Simulation summary

Q: What does PBEsol give for CsSiS3 [P-1]?
A: The Debye temperature from elastic constants is 215.4 K.

Q: What does HSEsol give for Cd2GeTe4 [I-4]?
A: The Debye temperature from elastic constants is 175.7 K.